Computed values

- antiparallel-stacked HfS₂ bilayer (interlayer sliding, AbC AcB → AbC BaC), at 1 GPa vertical pressure, sites listed from the bottom up, capitals for anions: optB86b-vdW (remark: not checked against measurements; this method probably binds layers somewhat too strongly) sliding barrier 17.14 meV per unit cell, sliding barrier per area 1.517 meV/Å²
- bixbyite In₂O₃, Te_{O} center, total spin moment of 1 μB in the +1 charge state and 0 μB in the 0 charge state: HSE06 hybrid DFT (remark: one charge is never the lowest (negative U); such values missed their lab check) relaxation energy (charge +1, from the geometry of charge 0) 1.01 eV, Huang Rhys factor (charge +1, from the geometry of charge 0) 56, effective phonon energy (charge +1, along the +1/0 configuration coordinate) 15 meV, relaxation energy (charge 0, from the geometry of charge +1) 0.92 eV, Huang Rhys factor (charge 0, from the geometry of charge +1) 50, effective phonon energy (charge 0, along the +1/0 configuration coordinate) 15 meV
- freestanding (001)-oriented monoclinic HfO₂ (P21/c) thin film with a thickness of 6 cation layers, unpassivated slab, 2×1 in-plane supercell, 1 Ba in place of Hf and 1 missing O per 53 Å², dopants in the second cation plane: one-shot HSE06 on r2SCAN+rVV10 orbitals and geometries (remark: not checked against measurements; the k-mesh can miss a band edge) ionisation energy (face near the dopants) 8.25 eV, ionisation energy (far face) 8.19 eV, electron affinity (face near the dopants) 2.84 eV, electron affinity (far face) 2.79 eV, calculated band gap (counting any surface states) 5.4 eV
- Mo (Im3̄m), ordered alloy with Sc substituting for 1 of 16 Mo atoms, Mo₁₅Sc (Pm-3m), neutral cell, [100] uniaxial tension with lateral and shear stresses relaxed: r2SCAN meta-GGA transverse strain (perpendicular to the load and to [010], at 13.9% tensile strain) -3.6 %, transverse strain (perpendicular to the load and to [010], at 15% tensile strain) -4.0 %, transverse strain (perpendicular to the load and to [010], at 16.2% tensile strain) -4.4 %, transverse strain (perpendicular to the load and to [010], at 17.5% tensile strain) -4.8 %